Calculated properties

We ran rev-vdW-DF2 on sodium calcium hafnium telluride (Na2CaHfTe4) (P2/m, #10) (-2.4% biaxial strain in the (001) plane) and found that its E(ε) − E(0) is 7.578 meV/atom and its ⟨σ∥⟩ (tension positive) is -1.689 GPa.

When In7N2P4As (R3m) (-1.5% uniaxial strain along [11-20]) is calculated with DFT (PBEsol), the E(ε) − E(0) is 1.392 meV/atom and the uniaxial stress σ (positive in tension) is -1.239 GPa.

We ran r2SCAN meta-GGA on Ca1 F1 H3 K2 (Immm, #71) (-1% biaxial strain in the (001) plane) and found that its E(ε) − E(0) is 0.891 meV/atom and its ⟨σ∥⟩ (tension positive) is -0.756 GPa.

When γ-Mg2SiO4 (+3% uniaxial strain along [111]) is calculated with GAM, the E(ε) − E(0) is 8.401 meV/atom and the uniaxial stress σ (positive in tension) is 9.241 GPa.

When scheelite-type SrMoO4 (I41/a) (+3% biaxial strain in the (100) plane) is calculated with r2SCAN meta-GGA, the E(ε) − E(0) is 8.439 meV/atom and the ⟨σ∥⟩ (tension positive) is 2.984 GPa.

When the Co-Zn-Sn compound Co2ZnSn (Fm-3m, #225) (+2.4% biaxial strain in the (110) plane, other dimensions held) is calculated with HSE06 hybrid DFT (remark: doubtful), the E(ε) − E(0) is 8.267 meV/atom and the ⟨σ∥⟩ (tension positive) is 3.026 GPa.

We ran r2SCAN meta-GGA on Al4PAs3 (P-4m2) (+2% biaxial strain in the (001) plane) and found that its E(ε) − E(0) is 6.653 meV/atom and its ⟨σ∥⟩ (tension positive) is 2.352 GPa.

When 2H-ScCuO2 (P63/mmc) (+1.12% shear strain between [0001] and [11-20]) is calculated with PET-OMAD-S (machine-learned potential), the E(ε) − E(0) is 0.028 meV/atom and the τ is 0.076 GPa.

When 2H-CuAlO2 (-1.5% uniaxial strain along [1-100]) is calculated with PET-OMAD-S (machine-learned potential), the E(ε) − E(0) is 1.876 meV/atom and the uniaxial stress σ (positive in tension) is -4.067 GPa.

We ran DFT (PBEsol) on ordered Cd0.5Zn0.5Te (Pmm2, #25) (+2% biaxial strain in the (001) plane, other dimensions held) and found that its E(ε) − E(0) is 7.175 meV/atom and its ⟨σ∥⟩ (tension positive) is 1.778 GPa.

We ran r2SCAN+rVV10 on hexagonal BN (-1.2% biaxial strain in the (0001) plane) and found that its E(ε) − E(0) is 9.505 meV/atom and its ⟨σ∥⟩ (tension positive) is -14.46 GPa.

We ran PET-OMat-S (machine-learned potential) on Cd4 S4 Se1 Zn1 (R3m, #160) (+3.6% biaxial strain in the (0001) plane) and found that its E(ε) − E(0) is 18.79 meV/atom and its ⟨σ∥⟩ (tension positive) is 3.163 GPa.

When wurtzite MgSe (P63mc, #186) (-4.5% biaxial strain in the (10-10) plane, other dimensions held) is calculated with r2SCAN+rVV10, the E(ε) − E(0) is 40.86 meV/atom and the ⟨σ∥⟩ (tension positive) is -5.967 GPa.

We ran r2SCAN meta-GGA on tin silicide (SnSi2) (I41/amd, #141) (-2.25% biaxial strain in the (001) plane, other dimensions held) and found that its E(ε) − E(0) is 13.82 meV/atom and its ⟨σ∥⟩ (tension positive) is -4.209 GPa.

We ran PET-OMAD-S+D3(BJ) (machine-learned potential) on Cd3 S1 Te2 (Imm2, #44) (-3% biaxial strain in the (001) plane, other dimensions held) and found that its E(ε) − E(0) is 19.37 meV/atom and its ⟨σ∥⟩ (tension positive) is -3.732 GPa.

When ordered AgBr0.2I0.8 (I4/mmm, #139) (-1% biaxial strain in the (110) plane) is calculated with DFT (PBEsol), the E(ε) − E(0) is 1.346 meV/atom and the ⟨σ∥⟩ (tension positive) is -0.854 GPa.